{"formula": "BrC2CsN2Pd", "sg": "I4/mmm", "xc": "PBEsol", "remark": "doubtful", "mean electron mass [electron masses]": 0.94}
{"formula": "ordered Hf0.8Zr0.2Co", "sg": "P4/mmm", "xc": "HSE06", "calculated band gap [eV]": 0.00}
{"formula": "ordered Hf0.375Ti0.625Si", "sg": "Pm", "case": "neutral vacant titanium site (site 4 of 5), 32-site supercell", "xc": "r²SCAN", "density of states within about 0.4 eV of the Fermi level [states/eV per atom]": 0.412}
{"formula": "HfSc2TiZr4", "sg": "P4/mmm", "case": "neutral titanium antisite on the scandium site (next to 4 Hf and 8 Zr), vs. pure elements, 32 atoms/cell", "xc": "r²SCAN", "defect formation energy [eV]": 0.10}
{"formula": "Al5BaPd2", "sg": "Immm", "case": "neutral vacant barium site, vs. pure elements, 32 atoms/cell", "xc": "r²SCAN+SOC", "remark": "doubtful: it includes the strain energy of another functional's geometry", "defect formation energy [eV]": 3.69}
{"formula": "AsP2Se6Sn6", "sg": "C2/m", "xc": "r²SCAN+D3(BJ)", "energy of formation [eV per atom]": -0.29}
{"formula": "Bi2NiZr4", "sg": "I4/mcm", "case": "(1 0 1) facet, thickness t = 4.6 Å", "xc": "r²SCAN+rVV10", "work function [eV]": 3.88}
{"formula": "CHfW", "sg": "P31m", "case": "neutral tungsten antisite on the hafnium site, 27-site supercell", "xc": "HSE06", "density of states within about 0.4 eV of the Fermi level [states/eV per atom]": 0.279}
{"formula": "CuLi2NiO4", "sg": "P2/m", "case": "neutral lithium interstitial, 32-site supercell", "xc": "r²SCAN", "density of states within about 0.4 eV of the Fermi level [states/eV per atom]": 0.230}
{"formula": "Cs2K4Pd3PtRb2Te8", "sg": "P1", "xc": "MACE-MPA-0 (machine-learned potential)", "bulk modulus [GPa]": 21}
{"formula": "OV", "sg": "P4/nmm", "case": "(0 0 1) facet, thickness t = 17.9 Å", "xc": "r²SCAN", "surface energy [J/m²]": 0.89}
{"formula": "Ni4Sb2Y", "sg": "P42/mnm", "case": "(1 0 0) facet, thickness t = 11.1 Å", "xc": "optB86b-vdW", "remark": "doubtful: the cells may differ in a second way, such as a distortion that only some of them made, so their differences needn't come from the stated change", "density of states within about 0.2 eV of the Fermi level [states/eV per atom]": 0.912}
{"formula": "Au5Ti3", "sg": "P4/mmm", "case": "(1 1 0) facet, thickness t = 12.0 Å", "xc": "AM05", "remark": "doubtful: it includes the strain energy of another functional's geometry", "surface energy [J/m²]": 1.74}
{"formula": "MnNi5Pt6", "sg": "P2/m", "xc": "HISS", "density of states within about 0.4 eV of the Fermi level [states/eV per atom]": 0.268, "spin polarisation near the Fermi level [%]": -24.27, "largest spin moment on one atom [μB]": 4.272}
{"formula": "Hf5S2Se6Te2", "sg": "P3m1", "case": "neutral oxygen interstitial, vs. pure elements, 45 atoms/cell", "xc": "SevenNet-0 (machine-learned potential)", "remark": "doubtful: it includes the strain energy of another functional's geometry", "defect formation energy [eV]": -2.87}
{"formula": "HfP2Pd2", "sg": "P-3m1", "xc": "optB88-vdW", "density of states within about 0.2 eV of the Fermi level [states/eV per atom]": 0.618}